[r2SCAN+rVV10] a free-standing (110) film of 16 cation layers cut from rock salt (Fm-3m) GaN, bare (remark: not checked against measurements): ⟨dM–N⟩ for surface μ_3-N = 1.86 Å, mean Bader charge qB of μ_3-N at the surface = -1.49 e
[r2SCAN+rVV10] unsupported (112) nanosheet comprising 8 cationic layers of t-Hf0.5Zr0.5O2 (P42/nmc), indexed on a 3.6 × 3.6 × 5.2 Å cell, Hf and Zr in alternate planes, with 1 × (3 O replaced by 2 N) on each face per 37 Å² cell (remark: not checked against measurements; it may have no barrier to the lower form; only metastable): average bond length of 3-fold coordinated N at the surface with the higher vacuum level = 2.13 Å, mean atoms-in-molecules (AIM) charge per N atom bonded to 3 cations at the face whose vacuum level lies higher = -1.75 e, average bond length of 3-fold coordinated O at the surface with the higher vacuum level = 2.10 Å, mean atoms-in-molecules (AIM) charge per O atom bonded to 3 cations at the face whose vacuum level lies higher = -1.32 e, average bond length of 4-fold coordinated O at the surface with the higher vacuum level = 2.25 Å, mean atoms-in-molecules (AIM) charge per O atom bonded to 4 cations at the face whose vacuum level lies higher = -1.36 e